Calculated properties

formula	symmetry	system	functional	remark	result
zinc-blende AlP	F-43m	Ga on Al's site	r2SCAN meta-GGA	-	gallium Bader net charge at a total defect charge of 0 0.93 e
GaF3(01-12) with one added GaF3 unit	-	added Ga atom (originally bonded to 6 F) carrying 3 hfac (the surface has 3 F fewer), 2.01 nm² cell	r2SCAN+rVV10	a state may be metastable	Bader net atomic charge (NAC) of Ga 2.12 e; Σq_Bader over the ligands -2.01 e; outward relaxation of the Ga atom 1.36 Å; shortest Ga-surface bond distance, d$_{min}$ 1.98 Å; number of bonds anchoring the gallium atom to the surface that remain 1